HSE06 with spin-orbit coupling where it matters, at 300 K run on cation-ordered wurtzite Zn3WN4 finished: HSE06 density-of-states hole mass mdh = 1.27 m_0
r²SCAN+U run on olivine magnesium manganese silicate finished: volume per atom = 11 A^3/atom
DFT-HSE06 run on Zn3Al2Se6 [R3, #146] finished: calculated Eg^dir = 2.80 eV, crystal density = 4.50 g/cc, energy above the convex hull of competing phases = 21 meV/atom
DFT-r2SCAN run on Cu2TeBr [I-42d, #122] finished: net spin moment = 0.0 μB/atom
Boltzmann equation in r²SCAN+U+rVV10 run on NiSO4 [Cmcm] finished: coherence fraction κC/κL at 300 K (r2SCAN+U, BTE) = 1.83 %, average phonon linewidth-to-frequency ratio at 300 K from the Boltzmann transport equation with r2SCAN+U = 1.13 %
r²SCAN+rVV10 run on CoTa3S6 [P6322, #182] finished: volume per atom = 17 A^3/atom
DFT-r2SCAN run on Sc2Ti2O7 [C2/m] (remark: with a line 70% as strong at 215 cm⁻¹) finished: frequency of the most intense Raman mode in the 120–400 cm⁻¹ range = 334 cm⁻¹
DFT-r2SCAN run on scandium dioxide [C2/m, #12] finished: static dielectric constant ε0 = 13